{"formula": "YCoCuSi2", "sg": "I-4m2", "xc": "DFT-r2SCAN", "mean Bader charge (Y) [e]": 1.70, "mean Bader charge (Co) [e]": -0.36, "mean Bader charge (Cu) [e]": -0.40, "mean Bader charge (Si) [e]": -0.47}
{"formula": "La3Rh2Ga3", "sg": "No. 189", "xc": "DFT-r2SCAN", "mean Bader charge (La) [e]": 1.43, "mean Bader charge (Rh) [e]": -1.27, "mean Bader charge (Ga) [e]": -0.59}